Computed values

gaseous SiH(NH2)2⁺, singlet, cation of: diamidohydridosilicon by ωB97X-D3(BJ) → net atomic charge of silicon in the Hirshfeld scheme 0.74 e, Hirshfeld charge on the terminal H atom bonded to the central Si 0.02 e, net Hirshfeld charge per NH₂ group 0.12 e
gaseous Si(OMe)2(OtBu)⁻, singlet, anion of: (tert-butoxo)dimethoxosilicon by ωB97X-D3(BJ) → net atomic charge of silicon in the Hirshfeld scheme 0.04 e, Hirshfeld charge on each methoxy ligand -0.33 e, Hirshfeld charge of the tert-butoxy group -0.38 e
gaseous SiHBr, name: bromosilylene by ωB97X-D3(BJ) → net atomic charge of silicon in the Hirshfeld scheme 0.23 e, net atomic charge of hydrogen in the Hirshfeld scheme -0.10 e, net atomic charge of bromine in the Hirshfeld scheme -0.13 e
gaseous Si(OH)(OEt)3, name: triethoxy(hydroxy)silane by ωB97X-D3(BJ) → net atomic charge of silicon in the Hirshfeld scheme 0.55 e, sum of Hirshfeld atomic charges over the OH ligand -0.14 e, Hirshfeld charge on each ethoxo ligand -0.13 e